| Formula | Space group | Method | Remark | Highest zone-center phonon [cm-1] |
|---|---|---|---|---|
| Au1 Ca1 Sb1 | #186 | LDA | without LO-TO splitting | 224 |